DFT results

Sr2CaO3 (space group P-3m1), interstitial Ca, in the growth that favours it most; r2SCAN with HSE06 band edges (remark: further charges may be stable); E_form (EF at midgap) 1.99 eV
Lu4Zr3O12 (space group P1), Cl on O's site, site 1a at 0.47 0.63 0.18, in the growth that favours it most; r2SCAN with HSE06 band edges; E_form (EF at midgap) 0.89 eV
orthorhombic ordered Ba₀.₅Ca₀.₅Ga₂O₄ (space group Imm2, no. 44), Mg_Ga, growth conditions most conducive to defect formation; r2SCAN with HSE06 band edges; E_form (EF at midgap) 1.14 eV
monoclinic V₂O₃(SeO₃)₂ (space group P2₁/c, no. 14), Mo_V, lattice site 4e (0.04, 0.17, 0.43), growth environment where the defect forms most readily; r2SCAN+rVV10 with HSE06 band edges (remark: further charges may be stable); E_form (EF at midgap) -0.46 eV
Si2ON2 (space group Cmc21), S on O's site, in the growth that favours it most; r2SCAN with HSE06 band edges; E_form (EF at midgap) 0.62 eV
SrSc2O4 (space group Pnma), Cl on O's site, site 4c at 0.29 0.25 0.84, in the growth that favours it most; r2SCAN with HSE06 band edges (remark: further charges may be stable); E_form (EF at midgap) 0.70 eV
monoclinic AgMnO₄ (space group P2₁/c, no. 14), Cr_Mn, in equilibrium with the host's decomposition products; r2SCAN with HSE06 band edges; E_form (EF at midgap) 0.36 eV
monoclinic Ga₂Si₂O₇ (space group P2₁/c, no. 14), vanadium atom occupying a Ga lattice site, growth conditions most conducive to defect formation; r2SCAN with HSE06 band edges; E_form (EF at midgap) 0.17 eV
monoclinic Bi₂Ti₂O₇ (space group C2/m, no. 12), Sn_Bi, growth conditions most conducive to defect formation; r2SCAN with HSE06 band edges; E_form (EF at midgap) 0.43 eV
SrSnSi3O9 (space group P-6c2), Sb on Sn's site, in the growth that favours it most; r2SCAN with HSE06 band edges; E_form (EF at midgap) -0.10 eV
BaMgO2 (space group P4/nmm), interstitial Ba, in the growth that favours it most; r2SCAN with HSE06 band edges (remark: further charges may be stable); E_form (EF at midgap) 2.30 eV
monoclinic GeTa₂O₆ (space group Cc, no. 9), W_Ta, Wyckoff position 4a at (0.33, 0.25, 0.03), chemical potentials most favourable to the defect; r2SCAN with HSE06 band edges; E_form (EF at midgap) 0.44 eV